Calculated properties

DFT-HSE06 predicts that a Si vacancy with N in place of C beside it near the interface of nitrided SiO2 on the polar faces of 4H-SiC (3.2 Å into 4H-SiC from interface 1, Si face (0001) of 4H-SiC against nitrided SiO$_{2}$) (remark: one site in one model; the defect moves or rebonds away from this site; includes a wider rearrangement of the stack; its rebonding leaves an atom further out short of a bond; this method missed its lab check) has a transition level above valence band of 4H-SiC (+3/+2) of 0.36 eV and a transition level above valence band of 4H-SiC (+2/+1) of 0.46 eV.